Computed values

According to r²SCAN+rVV10//rev-vdW-DF2, CH₃NCH₂_ad → CH₃NCH_ad + H_ad on RhSi(011) (MnP-type, Si-terminated, axes b < a < c) (remark: the same calculation in rev-vdW-DF2 missed its lab check) has an Ea from the adsorbed reactant of 0.60 eV and a transition-state energy referenced to the vapor-phase reactant of -1.05 eV. At the ωB97X-D3(BJ) level, gaseous Hf(OMe)4(AsH3) (name: (arsine)tetramethoxohafnium) shows a minimum Hf–O distance between central atom and ligand of 1.933 angstrom, a maximum centre-to-ligand Hf–O distance of 1.976 angstrom, a r(Hf-As) of 2.996 angstrom, a smallest As–Hf–O valence angle of 70 deg, a largest As–Hf–O bond angle of 171 deg and a smallest O–Hf–O valence angle of 101 deg. According to DD-PBE0, an interstitial O2 molecule in amorphous In-Zn oxide (In:Zn = 1:5) (at a site beside a void where it rests at charge 0 as a triplet O2 molecule, with O bonded to no metal, and O bonded to Zn at 2.27 Å) (remark: a learned potential made the glass; not checked against measurements, and a related check on crystals missed; one site in one model) has an effective U of the defect of -0.05 eV. At the r2SCAN level, a Zn atom (neighbours O at 1.89, 1.95 and 1.99 Å; nearest metal Zn at 2.89 Å; 2.05 Å from the defect) at an O vacancy holding one H (charge 0; as H on metal; the missing O was bonded to 1 In, 1 Ga and 1 Zn; nearest metals In at 1.9 Å, Zn at 2.0 Å, Ga at 2.3 Å, In at 2.8 Å and In at 3.5 Å) in amorphous InGaZnO4 (remark: a learned potential made the glass; it may ionize in a larger cell; this form is never the stable one in HSE06) shows a s-projected atomic spin population (PAW sphere) of 0.031 electrons, a p contribution to the atom's net spin in its projector augmented-wave (PAW) sphere of 0.028 electrons and a nd↑ − nd↓ in the atom's PAW sphere of 0.013 electrons. At the r²SCAN+rVV10 level, the reaction SiH2Cl* → SiH* + HCl(g) (elimination from an adsorbed fragment; the group's Cl leaves with one of its own H atoms) at the two atoms of one dimer (Ge-SiH2Cl and Ge-H) on H-terminated Si(001)-(2×1) except at the reaction site (2.36 nm² cell) shows a R(Cl-H) in the transition-state geometry, new bond of 1.48 angstrom, a TS bond length of the Si–Cl bond that is cleaved of 2.74 angstrom, a TS bond length of the Si–H bond that is cleaved of 1.74 angstrom and a lower bound on the imaginary mode frequency at the first-order saddle point of 328 cm-1. According to r2SCAN, near-interfacial V_O defect with one N atom added, a-Al₂O₃ on a-InGaZnO₄ (0.2 Å into the amorphous InGaZnO4 from interface 1) (remark: one site in one model; shallow levels aren't counted; includes a wider rearrangement of the stack) has a stable charge state q at EF = EV (amorphous InGaZnO₄) of 4 e and a stable charge q with the Fermi energy at the amorphous InGaZnO₄ conduction-band edge of -1 e. At the ωB97M-V//ωB97X-D3(BJ) level, gaseous Hf(iPr)3 (name: triisopropylhafnium) (remark: not checked against measurements) shows an AIE (cation rearranges) of 4.86 eV. At the r²SCAN on HSE06 geometries level, a defect pair of a N-on-O substitution and a missing Ga atom in β-gallium sesquioxide (charge -1, spin 1/2, on the Ga site with 4 O at a mean 1.84 Å and the O site with 3 Ga at a mean 1.87 Å, about C1 symmetry, nucleus: Ga with 5 O at 1.89 to 2.05 Å, 3.69 Å from the atom with the most spin) (remark: this charge is never the stable one) shows a nuclear quadrupole coupling constant (NQCC) of gallium-69 of 22.1 MHz and a Voronoi spin population of the atom of 0.007 electrons. According to ωB97M-V/SMD//B3LYP-D4, the third transition state in the aqueous oxidation of the Ge-Ge bond of GeF3-GeH3 (a cluster model of germanium) by HO2⁻ (3 further explicit waters, etchant at 1 mol/L, multistep oxidation; at this point: Ge-O breaks and 2 H transfers) has a Ge–Ge(leaving group) Wiberg bond index of 0.87, an IAO charge on the central Ge atom of 1.43 e and an intrinsic atomic orbital (IAO) charge of the departing germanium of 0.20 e. At the PBEsol level, the 180° domain wall on (010) in polar orthorhombic (Pca21) ZrO2 (with the tetragonal pattern kept and the polar layers in register, strained across the polar axis by 0% along a and -3% along b) (remark: not checked against measurements) shows a DW energy of 394.7 mJ/m², a barrier to translate the whole wall by one step with each O remaining in its original cation tetrahedron of 22.4 mJ/m² and a cross-wall polarization change (O staying in its cation tetrahedron) of 121.6 μC/cm². According to r²SCAN+rVV10, the etch step (*N)2(*NH)SiF + NH3(g) → (*N)2SiF(NH2)···*NH2 (NH3 adding across the Si-N back bond (to *NH)) on (0001) surface of β-Si₃N₄ terminated by NH₂ (6.0 nm⁻²) and NH (6.0 nm⁻²) (1.50 nm² cell) has a change in the slab's outward dipole per simulation cell from the unreacted surface to the products before desorption of 0.14 e Å. At the ωB97M-V//ωB97X-D3(BJ) level, the gas-phase ion-pair formation e⁻ + Ti(CF3)(OMe)3 → Ti(CF3)(OMe)2⁺ (rearranged) + OCH3⁻ + e⁻ (remark: not checked against measurements) shows a thermochemical onset at 0 K of 8.65 eV. At the r²SCAN+rVV10 level, a free-standing (101) film of 8 cation layers cut from polar orthorhombic (Pca21) HfO2 (polar axis c, with 1 HF taken up on each face per 36 Å² cell) (remark: not checked against measurements) shows a ⟨d_bond⟩ in cation layer 1 from the P+ face of 2.073 angstrom, a ⟨d_bond⟩ in cation layer 2 from the P+ face of 2.111 angstrom, a ⟨d_bond⟩ in cation layer 3 from the P+ face of 2.125 angstrom, a ⟨d_bond⟩ in cation layer 4 from the P+ face of 2.117 angstrom, a ⟨d_bond⟩ in cation layer 5 from the P+ face of 2.117 angstrom and a ⟨d_bond⟩ in cation layer 6 from the P+ face of 2.121 angstrom. According to r²SCAN + T-matrix and Boltzmann transport, a Fe-on-Ga substitution in cubic gallium monoarsenide (neutral, 5 unpaired electrons, 1e20 defects/cm³) (remark: this method missed its lab check; leaves out scattering by the defect's spin or reorientation; the change in the bonds probably reaches beyond the atoms calculated) has a phonon thermal conductivity at 300 K with the defect's mass mismatch but unchanged force constants of 41.7 W/(m K) and a LTC at 300 K with the defect modelled solely by changes in interatomic force constants of 35.9 W/(m K). According to r²SCAN+rVV10, WF6 adsorbed on a full inhibitor layer of aniline (bound by aniline → C6H6N* + ½ H2; 4.5 per nm²) on clean TiN(100) surface (1.78 nm² cell) has a closest approach of the molecule's F to any inhibitor H atom of 2.49 angstrom, a W height of the precursor above the pristine layer's top heavy atom of 2.9 angstrom and a sum of the Bader net atomic charges over the adsorbed molecule of -0.40 e. At the HSE06-D3(BJ)//r²SCAN+rVV10 level, the reaction AlCl3* + PMe3(g) → AlCl3(PMe3)* at a top Al atom (originally bonded to 3 O) on bare a-Al₂O₃ (1.11 nm² cell) (remark: not checked against measurements; a state may be metastable; one patch of a glass that a learned potential made) shows a ligand-uptake reaction energy of -1.13 eV. At the transition-state theory on r²SCAN+rVV10 level, tetrakis(dimethylamido)hafnium adsorbed on a full inhibitor layer of chlorotrimethylsilane (bound by SiMe3Cl → SiC3H9* + Cl*; 2.0 per nm²) on clean W(110) surface (1.48 nm² cell, gas at 10 Pa) (remark: not checked against measurements; the inhibitors move aside, over an unknown barrier; with estimated vibrations) shows a log10 of the equilibrium site occupancy (fraction of sites) by the intact molecule at 250 °C, neglecting reactions of -7.0. At the PBE0-D3(BJ) on r²SCAN+rVV10 geometries level, the reaction Si-O + HF → Si-F + H-O of one molecule with one Si-O bond in amorphous SiO₂ network (at one 1.65 Å bond picked for a low product, with the attacked Si bonded to 4 O, and the leaving O to 2 Si at an angle of 157° to the bond) (remark: not checked against measurements; a learned potential made the glass) shows an encounter complex energy relative to the infinitely separated molecule and glass of -0.13 eV. At the ωB97M-V/SMD//B3LYP-D4 level, the third transition state in the aqueous cleavage of the Ge-Ge bond of Ge(OH)3-GeH3 (a cluster model of germanium) by HF (3 further explicit waters, etchant at 1 mol/L, associative path; at this point: H transfer) shows an IAO charge on the central Ge atom of 1.86 e and an intrinsic atomic orbital (IAO) charge of the departing germanium of -0.17 e. At the scalar-relativistic r²SCAN level, a pair of neutral Tc and Pt atoms in vacuum (lowest electronic state found, spin-unrestricted) shows a ⟨S**2⟩ at r = 0.4 Å of 3.78, a ⟨S**2⟩ at r = 0.45 Å of 3.75, a ⟨S**2⟩ at r = 0.5 Å of 3.75, a ⟨S**2⟩ at r = 0.6 Å of 3.77, a ⟨S**2⟩ at r = 0.7 Å of 8.76 and a ⟨S**2⟩ at r = 0.8 Å of 8.76. According to r2SCAN, a Ga atom (bonded to 4 O; 3.65 Å from the defect) at interstitial H (charge -1; as a hydroxyl; nearest metals Ga at 2.4 Å, Zn at 2.5 Å, Zn at 2.5 Å, Zn at 2.7 Å and Ga at 2.7 Å) in amorphous 1:3:2 indium-gallium-zinc oxide (remark: not checked against measurements; a learned potential made the glass; metals trap two of the electrons, and in HSE06 such forms are almost never as stable as charge +1; includes a lasting rearrangement of the glass; without the cell's charged background, about 0.2 eV higher per unit of positive charge; with the core hole its sign may differ) has an initial-state ΔBE(Ga 1s) vs. the Ga mean in the defect-free film of -0.13 eV and a defect-induced initial-state shift in the Ga 1s binding energy of the same atom of -0.10 eV. At the r²SCAN ΔSCF level, an O atom (of a hydroxyl; neighbours Ga at 1.95 Å (which has 5 O), In at 2.29 Å (5 O); H at 0.972 Å; 0.97 Å from the defect) at interstitial H (charge -1; as a hydroxyl; nearest metals Ga at 2.4 Å, In at 2.5 Å, In at 2.8 Å, Ga at 2.9 Å and Ga at 3.0 Å) in amorphous In-Ga oxide (In:Ga = 1:2) (remark: a learned potential made the glass; it may ionize in a larger cell; metals trap two of the electrons, and in HSE06 such forms are almost never as stable as charge +1; without the cell's charged background, about 0.2 eV higher per unit of positive charge) shows an O 1s core-level shift (CLS) from the mean O binding energy in the pristine film of 1.15 eV. According to optB88-vdW//rev-vdW-DF2, C₂H₄ adsorbed on the (010) surface of ScSi with mixed Sc/Si termination (lattice parameters c < a < b) (remark: the same calculation in rev-vdW-DF2 missed its lab check) has a binding energy to the surface (negative if bound) of -0.96 eV and a formation energy relative to CH₄(g) and H₂(g) of 1.35 eV. According to r²SCAN+rVV10, the MoOCl₄/RuAl(110) adsorption system with a bare substrate (coverage 1.00 per nm², intact) (remark: at best metastable, as a reacted form is lower in r2SCAN+rVV10) has an adsorbate charge state from Bader charge analysis (net charge, electron gain negative) of -2.00 e and a ΔΦ of 0.64 eV. According to ωB97M-V//PBE0-D3(BJ), the gas-phase reaction Ti(vinyl)(NMe2)3 → Ti(NMe2)3 + vinyl (remark: not checked against measurements) has a bond dissociation enthalpy at 298 K of 301.8 kJ/mol, a ΔGr at 298 K and 1 bar of 250 kJ/mol, a ΔGr at 500 K and 1 bar of 215 kJ/mol and a ΔGr at 700 K and 1 bar of 180 kJ/mol. According to rev-vdW-DF2//r²SCAN+rVV10, the reaction H2S(g) → S(surface) + H2(g) on S-covered Mo(110) at a coverage of 14.3 S atoms/nm², starting from the clean surface (0.84 nm² cell) (remark: r2SCAN+rVV10 missed its lab check; a rebuilt layer, which a real surface needn't reach) has a mean energy change of the reaction on going from zero to this coverage of -1.83 eV. According to r²SCAN+rVV10, single W atom on unsupported 1H-phase MoSe₂ monolayer with a pore left by removing one Mo and its full shell of six Se (where it lands) (remark: this method missed its lab check) has a vertical distance from the sheet midplane of 0.51 angstrom. At the scalar-relativistic ωB97M-V level, a pair of neutral Be and Hg atoms in vacuum (lowest electronic state found, relative to the separate atoms) (remark: not checked against measurements) shows a two-body interaction energy at 1 Å separation of 47.80 eV, a two-body interaction energy at 1.1 Å separation of 31.55 eV, a two-body interaction energy at 1.2 Å separation of 21.25 eV, a two-body interaction energy at 1.3 Å separation of 14.51 eV, a two-body interaction energy at 1.4 Å separation of 9.989 eV and a two-body interaction energy at 1.5 Å separation of 6.894 eV. According to ωB97M-V/SMD//B3LYP-D4, the H₃PO₄-aided B-O hydrolysis step in the aqueous etching of borosilicate glass (cluster model B(OH)F-OSi(OH)₃) (3 further explicit waters, etchant at 1 mol/L, associative path) (remark: this method missed its lab check) has a gas-phase electronic term ΔE‡_gas of the Gibbs energy of activation at 25 °C of 21.6 kJ/mol, a continuum solvation component of the Gibbs free energy barrier at 25 °C of 32.5 kJ/mol, a ΔZPE‡ at 25 °C of -0.1 kJ/mol, a thermal enthalpy contribution to ΔG‡ at 25 °C of -4.6 kJ/mol and an entropic component of the activation free energy (−TΔS, 25 °C) of 8.9 kJ/mol. According to rev-vdW-DF2//r²SCAN+rVV10, the reaction RuO4 → RuO3* + O* on (0001) face of ruthenium with atomic oxygen adsorbed in one of every four hcp hollows (2×2 periodicity) (1.01 nm² cell) (remark: not checked against measurements) has a final-state energy with products adsorbed, relative to reactants at infinite separation of -2.96 eV. At the LDA level, w-Ga₀.₇₅Sc₀.₂₅N:Lu with Lu at 8.33% of cation sites (stress-free, one quasi-random Ga32Sc12Lu4N48 cell) (remark: not checked against measurements) shows an electromechanical coupling factor kt² of 12.7 %. At the HSE06-D3(BJ)//r²SCAN+rVV10 level, the reaction Al* + F* + Hhfac(g) → Al(hfac)* + HF(g) at a top Al atom (originally bonded to 5 F) on α-AlF₃(011̄2) (CN = 5 site) (1.92 nm² cell) (remark: not checked against measurements) shows a ligand-uptake reaction energy of -0.93 eV.